DFT results

InHf2Ti (P4/mmm)
functional: PBEsol
formation energy from the elements: -0.12 eV per atom

HfCu4ZnAl2 (P4/mmm)
functional: MACE-MPA-0 (machine-learned potential)
average volume per atom: 14.2 A^3/atom

AgAuCuSbTe4 (P222)
functional: PBEsol
average DOS within approximately ±0.2 eV of the Fermi level: 0.580 states/eV per atom

Sn7Sb (I-42m), on the lattice of Sn7Ge
functional: r²SCAN
average DOS within approximately ±0.2 eV of the Fermi level: 0.413 states/eV per atom

PbZnS2 (Pmn21)
functional: rVV10
average volume per atom: 26.1 A^3/atom

TiCu3 (Fm-3m)
functional: EAM (force field)
remark: without LO-TO splitting
highest optical phonon frequency at Γ: 262 cm^-1

MgSn4Se5 (R-3m)
functional: LDA+SOC
average DOS within approximately ±0.2 eV of the Fermi level: 0.036 states/eV per atom

Mo3N2 (R-3m)
functional: HSE06
average DOS within approximately ±0.2 eV of the Fermi level: 0.406 states/eV per atom

2H-TaS2 (P63/mmc), +3% uniaxial strain along [11-20], other dimensions held
functional: LDA (VWN)
average DOS within approximately ±0.2 eV of the Fermi level: 0.834 states/eV per atom

NiCu2 (I4/mmm), -0.8% uniaxial strain along [110]
functional: r²SCAN
cell length a: 2.492 Å
lattice parameter c: 10.65 Å
mass per unit volume: 9.329 g/cm3
mean NN distance: 2.478 Å
shortest Cu–X distance (X in the first shell): 2.478 Å
d_max from Cu to its first coordination shell: 2.540 Å

PtCu3 (Pm-3m), +3% uniaxial strain along [110], other dimensions held
functional: MEAM (force field)
strain energy per atom: 7.610 meV atom⁻¹
applied uniaxial stress (σ > 0 for tension): 6.057 GPa

rock-salt ZrN
functional: optPBE-vdW
average DOS within approximately ±0.2 eV of the Fermi level: 0.344 states/eV per atom
mean carrier speed at the Fermi energy: 9.918 10⁵ m/s